| Compound | Case | Functional | Remark | Stable charge state q at E$_F$ = E$_V$ (amorphous InGaZnO$_4$) [e] | Defect charge state with the Fermi level at the conduction band edge of amorphous InGaZnO$_4$ [e] |
|---|---|---|---|---|---|
| V_O–N complex (2 N in place of 2 O next to the vacancy) near the a-SiO$_2$/a-InGaZnO$_4$ interface in model 2 | 2.3 Å into the amorphous InGaZnO4 from interface 1 | r²SCAN | one site in one model; shallow levels aren't counted; a nearby site is lower; a lower state of another sort isn't counted; the defect moves or rebonds away from this site; includes a wider rearrangement of the stack; its depth differs with its charge | 4 | 0.00 |
| an O vacancy with added SH near the interface of amorphous Al2O3 on amorphous InGaZnO4 | 0.2 Å into the amorphous InGaZnO4 from interface 1 | HSE06 | one site in one model; shallow levels aren't counted; the passivant doesn't stay bonded at the defect | 4 | 1 |